Calculated properties

| Compound | Symmetry | Theory | Atomic volume [Å3/atom] |
|---|---|---|---|
| TlZn3PTe3 | R3m | r²SCAN+rVV10 | 28 |
| Rb2Bi2TiS6 | P-31m | r²SCAN+rVV10 | 28 |
| Mn2Rh4SnGe | P4/nmm | DFT-r2SCAN | 15 |
| Cr3CoPt4 | P4/mmm | DFT-PBE | 14 |